surface of dried amorphous SiO2, with exposed Si atoms under strain and 1.4 free OH per square nanometre, C atom (in C2H6N; bonded to 3 H and N; one of 2 alike) of reacted Mo(NMe2)4 (split into C6H18MoN3 (on O) and C2H6N (on Si)), coverage 0.69 per nm²; HSE06 ΔSCF on r²SCAN+rVV10 geometries (remark: its lab check passed, but had no case like this; one small patch, and a learned potential made the glass; the surface is metastable, as it has a lower form; other products may be lower); C 1s core ionization energy (relative to the vacuum level of the surface with no adsorbate, calibrated using one experimental peak): 290.97 eV